r²SCAN on r²SCAN+rVV10 geometries predicts that a C atom (bonded to O and Ru; one of 3 alike) of gaseous tricarbonyl(1,3-cyclohexadiene)ruthenium (Ru(chd)(CO)3) (molecule in isolation) has a net Bader charge of the carbon atom in the ground state of 0.98 e and a Bader charge on core-ionised C, counting the hole's positive charge of 0.43 e.
r²SCAN on r²SCAN+rVV10 geometries gives a C atom (in C5H15N2Si; bonded to 3 H and Si, and to W of the surface) of reacted SiMe2(NMe2)2 (split into C5H15N2Si (on W) and CH3 (on W)) on pristine tungsten (110) substrate (0.88 nm⁻² coverage) (remark: other products may be lower) a net Bader charge of the carbon atom in the ground state of -0.75 e, a Bader charge on core-ionised C, counting the hole's positive charge of -1.41 e and a Bader electrons gained by the adsorbate upon core-hole creation (overestimates the charge transfer) of 0.62.
r²SCAN on r²SCAN+rVV10 geometries predicts that a C atom (bonded to 3 H and N; one of 3 alike) of intact adsorbed NMe3 on p(2×2) asymmetric-dimer reconstruction of clean Si(100) (0.85 nm⁻² coverage) has a net Bader charge of the carbon atom in the ground state of 0.21 e, a Bader charge on core-ionised C, counting the hole's positive charge of -0.82 e, a Bader electrons gained by the adsorbate upon core-hole creation (overestimates the charge transfer) of 0.22 and a CLS_max − CLS_min for C 1s over like atoms (initial state) of 0.15 eV.
r²SCAN on r²SCAN+rVV10 geometries gives a C atom (in C3H9Si; bonded to 3 H and Si, and to Si of the surface) of the adsorbed product of the step SiMe3(NMe2) → SiMe3* + NMe2* on pristine β-Si3N4(0001) (0.67 nm⁻² coverage) (remark: the surface is metastable, as it has a lower form; the product may have lower forms) a net Bader charge of the carbon atom in the ground state of -1.04 e, a Bader charge on core-ionised C, counting the hole's positive charge of -1.58 e and a Bader electrons gained by the adsorbate upon core-hole creation (overestimates the charge transfer) of 0.24.
r²SCAN on r²SCAN+rVV10 geometries predicts that a C atom (bonded to 3 H and C) of intact adsorbed EtSH on am-HfO2 with a surface OH concentration of 6.7 per nm² (0.84 nm⁻² coverage) (remark: one small patch, and a learned potential made the glass) has a net Bader charge of the carbon atom in the ground state of -0.09 e, a Bader charge on core-ionised C, counting the hole's positive charge of -1.12 e and a Bader electrons gained by the adsorbate upon core-hole creation (overestimates the charge transfer) of 0.10.
r²SCAN on r²SCAN+rVV10 geometries predicts that a C atom (in C8H19MoN2O; bonded to 3 H and C; one of 6 alike) of the adsorbed product of the step O-Mo(NtBu)2(NMe2)* + H2O → O-Mo(NtBu)2(OH)* + HNMe2 (earlier: Mo(NtBu)2(NMe2)2 binds at O-H and loses NMe2 as HNMe2) on α-cristobalite SiO2(101) with 4.9 single silanols per nm² (coverage 0.61 per nm²) (remark: the product may have lower forms) has a net Bader charge of the carbon atom in the ground state of -0.03 e, a Bader charge on core-ionised C, counting the hole's positive charge of -1.11 e, a Bader electrons gained by the adsorbate upon core-hole creation (overestimates the charge transfer) of 0.08 and a CLS_max − CLS_min for C 1s over like atoms (initial state) of 0.32 eV.
r²SCAN on r²SCAN+rVV10 geometries predicts that a C atom (bonded to H, 2 C and Mg; one of 5 alike) of intact adsorbed MgCp2 on clean NiAl(110) surface (1.08 nm⁻² coverage) (remark: partly dissociated, with a bond stretched by over 18%) has a net Bader charge of the carbon atom in the ground state of -0.28 e, a Bader charge on core-ionised C, counting the hole's positive charge of -1.32 e, a Bader electrons gained by the adsorbate upon core-hole creation (overestimates the charge transfer) of 0.50 and a CLS_max − CLS_min for C 1s over like atoms (initial state) of 0.12 eV.
r²SCAN on r²SCAN+rVV10 geometries gives a C atom (in C2H5Zn; bonded to 2 H, C and Zn) of reacted ZnEt2 (split into C2H5Zn (on Cu) and C2H5 (on Cu)) on pristine copper (111) substrate (0.67 nm⁻² coverage) (remark: other products may be lower) a net Bader charge of the carbon atom in the ground state of -0.29 e, a Bader charge on core-ionised C, counting the hole's positive charge of -1.12 e and a Bader electrons gained by the adsorbate upon core-hole creation (overestimates the charge transfer) of 0.65.
r²SCAN on r²SCAN+rVV10 geometries predicts that a C atom (in C2F3O2; bonded to 3 F and C) of reacted CF3COOH (split into C2F3O2 (on Ti) and H (on N)) on bare TiN(100) (coverage 0.86 per nm²) (remark: other products may be lower) has a net Bader charge of the carbon atom in the ground state of 1.86 e.
r²SCAN on r²SCAN+rVV10 geometries gives a C atom (bonded to 3 H and C; 2.1 Å above the adsorbate-free surface's top heavy atom) of intact adsorbed InEt3 on clean a-InGaZnO4 slab (0.86 nm⁻² coverage) (remark: one small patch, and a learned potential made the glass; at best metastable, as a reacted form is lower) a net Bader charge of the carbon atom in the ground state of 0.05 e, a Bader charge on core-ionised C, counting the hole's positive charge of -1.08 e and a Bader electrons gained by the adsorbate upon core-hole creation (overestimates the charge transfer) of 0.11.
r²SCAN on r²SCAN+rVV10 geometries predicts that a C atom (bonded to 3 C and Ru; one of 2 alike) of intact adsorbed tricarbonyl(2,3-dimethylbutadiene)ruthenium on clean RuAl(110) surface (1.00 nm⁻² coverage) (remark: at best metastable, as a reacted form is lower; a charge-transfer final state, so the main line may lie higher) has a Bader charge on core-ionised C, counting the hole's positive charge of -1.21 e and a Bader electrons gained by the adsorbate upon core-hole creation (overestimates the charge transfer) of 0.85.
r²SCAN on r²SCAN+rVV10 geometries gives a C atom (bonded to 2 H and 2 C) of gaseous 1-methylcyclopentadiene (MeCpH) (molecule in isolation) a net Bader charge of the carbon atom in the ground state of -0.03 e and a Bader charge on core-ionised C, counting the hole's positive charge of -1.12 e.
r²SCAN predicts that a C(Si)-N(C) pair in 4H-carborundum (4H polytype, charge +1, on the Si site with 4 C at 1.88 to 1.89 Å and the C site with 4 Si at 1.88 to 1.90 Å, atom: C with 3 C at 1.53 Å, part of the defect) has a net Bader charge on C in the ground state of 0.03 e.
r²SCAN on r²SCAN+rVV10 geometries predicts that a C atom (bonded to 3 C) of intact adsorbed Pt(MeCp)Me3 on pristine NiSi(010) in the Pnma setting with b as the smallest lattice parameter (0.89 nm⁻² coverage) (remark: the thin slab distorts; the surface is metastable, as it has a lower form; partly dissociated, with a bond stretched by over 18%; at best metastable, as a reacted form is lower) has a net Bader charge of the carbon atom in the ground state of -0.12 e, a Bader charge on core-ionised C, counting the hole's positive charge of -1.24 e and a Bader electrons gained by the adsorbate upon core-hole creation (overestimates the charge transfer) of 0.65.
r²SCAN on r²SCAN+rVV10 geometries predicts that a C atom (in C2H5; bonded to 3 H and C) of reacted ZnEt2 (split into C2H5Zn (on O) and C2H5 (on Al)) on clean α-Al2O3(0001) (0.73 nm⁻² coverage) (remark: other products may be lower) has a net Bader charge of the carbon atom in the ground state of 0.01 e, a Bader charge on core-ionised C, counting the hole's positive charge of -1.09 e and a Bader electrons gained by the adsorbate upon core-hole creation (overestimates the charge transfer) of 0.11.
r²SCAN on r²SCAN+rVV10 geometries predicts that a C atom (bonded to 3 H and C; one of 2 alike) of gaseous acetone (molecule in isolation) has a net Bader charge of the carbon atom in the ground state of -0.04 e and a Bader charge on core-ionised C, counting the hole's positive charge of -1.11 e.
r²SCAN on r²SCAN+rVV10 geometries predicts that a C atom (in C2H5Zn; bonded to 3 H and C) of the adsorbed product of the step ZnEt2 → ZnEt* + Et* on pristine rhodium (111) substrate (1.01 nm⁻² coverage) (remark: the product may have lower forms) has a net Bader charge of the carbon atom in the ground state of 0.04 e, a Bader charge on core-ionised C, counting the hole's positive charge of -1.08 e and a Bader electrons gained by the adsorbate upon core-hole creation (overestimates the charge transfer) of 0.53.
r²SCAN on r²SCAN+rVV10 geometries gives a C atom (in C12H13Ru; bonded to H and 2 C, and to 2 Ru of the surface; one of 2 alike) of reacted (benzene)(1,3-cyclohexadiene)ruthenium (split into C12H13Ru (on Ru) and H (on Ru)) on pristine ruthenium (0001) substrate (0.99 nm⁻² coverage) (remark: other products may be lower) a net Bader charge of the carbon atom in the ground state of -0.19 e, a Bader charge on core-ionised C, counting the hole's positive charge of -1.16 e, a Bader electrons gained by the adsorbate upon core-hole creation (overestimates the charge transfer) of 0.89 and a CLS_max − CLS_min for C 1s over like atoms (initial state) of 0.10 eV.
r²SCAN on r²SCAN+rVV10 geometries gives a C atom (bonded to O and W, and to O of the surface) of intact adsorbed W(CO)6 on bare MgO(100) (coverage 0.71 per nm²) a net Bader charge of the carbon atom in the ground state of 1.07 e.
r²SCAN on r²SCAN+rVV10 geometries gives a C atom (bonded to 2 H, C and S) of intact adsorbed EtSH on p(2×2) asymmetric-dimer reconstruction of clean Ge(100) (0.78 nm⁻² coverage) a net Bader charge of the carbon atom in the ground state of -0.12 e.
r²SCAN on r²SCAN+rVV10 geometries gives a C atom (bonded to 2 H, N and C, and to Zr of the surface) of intact adsorbed Hf(NEtMe)4 on ZrO2(-111) (monoclinic, clean surface) (0.75 nm⁻² coverage) a net Bader charge of the carbon atom in the ground state of 0.39 e, a Bader charge on core-ionised C, counting the hole's positive charge of -0.76 e and a Bader electrons gained by the adsorbate upon core-hole creation (overestimates the charge transfer) of 0.16.
r²SCAN on r²SCAN+rVV10 geometries predicts that a C atom (in C4H9S; bonded to 3 H and C) of reacted BuSH (split into C4H9S (on Co) and H (on Co)) on pristine cobalt (0001) substrate (1.19 nm⁻² coverage) (remark: other products may be lower) has a net Bader charge of the carbon atom in the ground state of -0.01 e.
r²SCAN on r²SCAN+rVV10 geometries predicts that a C atom (in C9H15Pt; bonded to 2 H and C, and to Ir of the surface) of the adsorbed product of the step Pt(MeCp)Me3 → C9H15Pt* + H* (Pt(MeCp)Me3 dissociates at a C-H bond of the ring's methyl) on pristine iridium (111) substrate (0.98 nm⁻² coverage) (remark: the product may have lower forms) has a net Bader charge of the carbon atom in the ground state of -0.07 e, a Bader charge on core-ionised C, counting the hole's positive charge of -1.11 e and a Bader electrons gained by the adsorbate upon core-hole creation (overestimates the charge transfer) of 0.78.
r²SCAN on r²SCAN+rVV10 geometries gives a C atom (in CF2; bonded to 2 F, and to Si and Co of the surface) of reacted CF3 (split into CF2 (on Co and Si) and F (on Si)) on bare CoSi2(111) slab whose topmost trilayer is Si–Co–Si (0.91 nm⁻² coverage) (remark: other products may be lower) a net Bader charge of the carbon atom in the ground state of 0.56 e, a Bader charge on core-ionised C, counting the hole's positive charge of 0.01 e and a Bader electrons gained by the adsorbate upon core-hole creation (overestimates the charge transfer) of 0.94.
r²SCAN on r²SCAN+rVV10 geometries predicts that a C atom (in C6H18HfN3; bonded to 3 H and N; one of 6 alike) of the adsorbed product of the step N-H* + Hf(NMe2)4 → N-Hf(NMe2)3* + HNMe2 on (10-10)-oriented AlN whose outermost Al atoms each carry one NH2 and whose outermost N atoms each carry one H (1.08 nm⁻² coverage) (remark: the product may have lower forms) has a net Bader charge of the carbon atom in the ground state of 0.43 e, a Bader charge on core-ionised C, counting the hole's positive charge of -0.76 e, a Bader electrons gained by the adsorbate upon core-hole creation (overestimates the charge transfer) of 0.12 and a CLS_max − CLS_min for C 1s over like atoms (initial state) of 0.55 eV.
r²SCAN on r²SCAN+rVV10 geometries predicts that a C atom (bonded to 3 H and C; C-C 1.52 Å; one of 2 alike) of gaseous (di-sec-butylamino)silane (SiH3(NsBu2)) (molecule in isolation) has a net Bader charge of the carbon atom in the ground state of 0.00 e, a Bader charge on core-ionised C, counting the hole's positive charge of -1.13 e and a CLS_max − CLS_min for C 1s over like atoms (initial state) of 0.15 eV.
r²SCAN gives C substituting for Si at the (001) stacking fault in TiSi2 (titanium disilicide) [Fddd, #70] (fault vector 1/4[110], cell axes ordered b < a < c) a Bader charge of C at the site nearest the fault plane of -2.61 e, a shortest interatomic distance from C at the site adjacent to the fault plane (closest site) of 1.878 Å, a Q_Bader(C), far from the fault of -1.52 e, a nearest-neighbor distance of C far from the fault of 2.085 Å and a relaxation volume far from the fault of -6.6 Å^3.
r²SCAN on r²SCAN+rVV10 geometries predicts that a C atom (in C2H4O2; bonded to 3 H and C) of reacted acetic acid (inserted into a surface Ge-Si bond) on Si0.5Ge0.5(100), with OH on each dimer's Si and H on its Ge, on alternate sides of the row (coverage 0.82 per nm²) (remark: one random arrangement of the alloy; other products may be lower) has a net Bader charge of the carbon atom in the ground state of -0.01 e, a Bader charge on core-ionised C, counting the hole's positive charge of -1.10 e and a Bader electrons gained by the adsorbate upon core-hole creation (overestimates the charge transfer) of 0.26.